DFT results

Calculations on Be<sub>2</sub>Si<sub>2</sub>AsP<sub>3</sub> (space group C2) with r2SCANh yield a volume per atom of 17.1 Å³/atom.
Calculations on Ca<sub>3</sub>UO<sub>6</sub> (tricalcium uranate) (space group R-3) with r²SCAN yield a heat of formation of -3.42 eV atom⁻¹. In experiments on Ca3UO6 (phase not stated), the formation enthalpy is -3305.4 kJ/mol (298.15 K, solution calorimetry).
Calculations on α-strontium monoaluminate (temperature: 600) with r²SCAN yield a c-axis κ<sub>lat</sub> at 600 K from first-principles Boltzmann transport (r²SCAN) of 1.92 W m-1 K-1.
With HSE, we obtain for Cd<sub>4</sub>TeS<sub>3</sub> (space group P-43m) a computed lowest direct bandgap of 1.64 eV.
With HSE, we obtain for AlNbO<sub>4</sub> (aluminum orthoniobate) (space group P2/c) a net magnetic moment μ of 0.00 μB per atom.
Calculations on Sc4Bi2O (space group I4/mmm) with r²SCAN yield a volume per atom of 21.1 Å³/atom.
With r²SCAN, we obtain for Rh<sub>3</sub>Sn<sub>2</sub> (space group P-3m1) a net magnetic moment μ of 0.00 μB per atom.
With r2SCAN with the gap of HSE06, with independent particles, we obtain for LuTaO4 (space group P2/c) a highest principal refractive index n<sub>max</sub> (633 nm) of 2.12.
Calculations on Pm3Er (space group P63/mmc) with r²SCAN yield a ρ of 7.26 g cm⁻³ and an electronic density of states at the Fermi level N(E<sub>F</sub>) of 1.22 per eV per atom.
With r²SCAN, we obtain for the MnAl<sub>2</sub>Si (0001) surface (space group P6<sub>3</sub>/mmc) a surface energy of 1.57 J/m^2.
Calculations on the TiRu<sub>6</sub>P<sub>4</sub> (21-31) surface (space group P-6m2) with r²SCAN yield a surface energy of 2.08 J/m^2.
With r²SCAN, we obtain for Sc<sub>4</sub>Sb<sub>3</sub>Se (space group Cmmm) a bulk modulus B of 73 GPa.
Calculations on GaSnS<sub>3</sub> (space group P-31m) with r2SCAN+rVV10 yield a heat of formation of -0.40 eV atom⁻¹.
Calculations on NdNiCl (space group P-3m1) with r2SCAN+rVV10 yield a κ<sub>lat</sub> along the highest-conductivity axis (T = 300 K, r2SCAN+rVV10) of 6.1 W m-1 K-1.
With r²SCAN, we obtain for Be<sub>2</sub>GeSiN<sub>4</sub> (space group Pc) a ρ of 4.14 g cm⁻³, a signed distance to the hull of all other phases (positive above) of 3 meV/atom and a cohesive energy of the solid of 5.49 eV atom⁻¹.
Calculations on ZnCrTi(PO<sub>4</sub>)<sub>3</sub> (space group R3c) with r2SCAN+U yield a shear modulus of 63 GPa and a Young's modulus of elasticity of 166 GPa.